Calculated properties

Pt/o-HfO$_2$/Pt stack in short circuit ((001)-oriented Pca2_1 film, (110)-oriented metal), 8 cation planes thick, fcc Pt strained to fit the film, abrupt single-domain model, polarization counted from cubic fluorite, polarized from bottom to top, with one O moved from the film's outermost layer into the electrode at the top interface, one per 79 Å², neutral cell, planes counted from the interface that the polarization points away from / r2SCAN+rVV10 (remark: not checked against measurements; the electrode is strained by up to 6.2%; an electrode reconstructed; the defect may be spread over several sites) / ΔE$_{band}$ relative to E$_F$ at cation plane no. 7 (defective − defect-free): -0.19 eV / ΔE$_{band}$ relative to E$_F$ at cation plane no. 8 (defective − defect-free): -0.25 eV
a shorted capacitor of wurtzite Al0.67Sc0.33N (0001) between Pt(111) electrodes, 8 cation planes thick, ordered alloy with zigzag chains of the rarer cation, fcc Pt strained to fit the film, abrupt single-domain model, polarized from bottom to top, with one N vacancy in the layer of cation plane 4 from the bottom, one per 55 Å², neutral cell, planes counted from the interface that the polarization points away from / r2SCAN+rVV10 (remark: not checked against measurements) / ΔE$_{band}$ relative to E$_F$ at cation plane no. 7 (defective − defect-free): -0.25 eV / ΔE$_{band}$ relative to E$_F$ at cation plane no. 8 (defective − defect-free): -0.11 eV